Computed values

| Formula | Space group | Theory | Enthalpy of formation [eV/atom] | experimental value |
|---|---|---|---|---|
| monoclinic potassium metasilicate | P2₁/c | PBEsol | -2.38 | K2SiO3 (phase not stated): formation enthalpy -372.5 kcal/mol (298 K, crystalline, from the elements) |